Computed values

Within HSE06 hybrid DFT, an In-on-Ga substitution in GaAl3P2Sb2 [No. 38] (on 1 of 4 sublattice sites) is found to have a computed widest gap in the density of states around EF of 1.073 eV and a computed energy gap between occupied and unoccupied states of 1.073 eV.